{"compound": "GeSeS", "space_group": "P-4m2", "system": "2 + 2 superlattice", "method": "r²SCAN", "electron band mass [m0]": 0.19}
{"compound": "Ti2Ru3BiSb", "space_group": "R3m", "system": "m/n superlattice, m = 2, n = 2", "method": "r²SCAN", "electron band mass [m0]": 0.78}